DFT results

With EAM (force field), we obtain for tetragonal Ag1 Pt1 W1 [P4/nmm, No. 129] (ε_biax = +2.4% in the (001) plane) (remark: without LO-TO splitting) an ω_max(Γ) of 175 cm-1.